MACE-MPA-0 (machine-learned potential) predicts that a neutral copper vacancy in CuO3Ta (Cmcm) (30-atom supercell, elemental reference states) has a defect formation enthalpy ΔH_f of -0.48 eV.
DFT-PBEsol predicts that a (100) slab of Ruddlesden–Popper KLaO4Ti (3.8 Å thick film) has an E_vac − E_CBM of 1.69 eV.